Na$_4$SO$_5$ (I4) | r²SCAN | formation energy from the elements: -1.59 eV per atom
lithium scandate (R$\bar{3}$m) | r²SCAN | computed VBM–CBM gap: 4.34 eV